First-principles data

According to DFT (r2SCAN), the (100) surface of In2Al3N5 (space group C2) (3.6 Å film) has an electron affinity of 4.4 eV. At the HISS level, the (010) surface of Cd4 S3 Se1 (space group Pmn2₁, No. 31) (14.4 Å thick film) shows an electron affinity of 4.2 eV. According to DFT (PBEsol), the (100) surface of Ge1 K2 Mg1 S4 (space group C2, No. 5) (10.6 Å thick film) has an electron affinity of 3.4 eV. According to HSEsol, the (11-20) surface of KCrOsO6 (space group P312) (5.1 Å film) (remark: not the ground state; doubtful: this k-mesh is coarse for a metal) has an electron affinity of 3.9 eV. At the TM level, a sheet of Sn3PtS8 (space group R-3m) (2 layers) shows an electron affinity of 5.0 eV. According to DFT (r2SCAN), the (11-20) surface of ZnAlAsS (space group R3m) (7.8 Å film) has an electron affinity of 3.6 eV. According to DFT (r2SCAN), the (010) surface of As6 La5 Y1 (space group C2/m, No. 12) (12.8 Å thick film) has an electron affinity of 3.2 eV. At the HLE17 level, the (100) surface of F1 H5 Rb2 Si1 (space group I4mm, No. 107) (11.4 Å thick film) shows an electron affinity of 1.8 eV. According to HISS, the (010) surface of Br2 Li5 N1 (space group Immm, No. 71) (12.0 Å thick film) has an electron affinity of 1.5 eV. According to optPBE-vdW, the (001) surface of Cd1 F6 Hf1 (space group Fm-3m, No. 225) (12.6 Å thick film) has an electron affinity of 4.7 eV. According to HSE06+D3, an isolated sheet of H1 Te2 V1 (space group R3m, No. 160) (number of layers: 2) has an electron affinity of 3.8 eV. At the hybrid DFT (HSE06) level, the (010) surface of Pb2HgS2I2 (space group C2/m) (11.1 Å film) shows an electron affinity of 3.3 eV. At the hybrid DFT (HSE06) level, the (11-20) surface of Al1 O6 Sc1 Y2 (space group R-3, No. 148) (5.5 Å thick film) shows an electron affinity of 2.0 eV. At the DFT (r2SCAN) level, the (11-20) surface of Bi2 Cs2 Hg1 Rb2 (space group R-3m, No. 166) (12.7 Å thick film) shows an electron affinity of 2.0 eV. According to DFT (PBEsol), the (110) surface of ZnGeN₂ (zinc germanium nitride) (space group I-42d, No. 122) (4.8 Å thick film) has an electron affinity of 4.5 eV. According to hybrid DFT (HSE06), the (010) surface of TlI₃ (thallium(I) triiodide) (space group Pnma, No. 62) (9.3 Å thick film) has an electron affinity of 4.2 eV.